DFT (PBEsol) run on LaPd2Zn [P6_3/mmc, #194] finished: formation energy = -0.7 eV/atom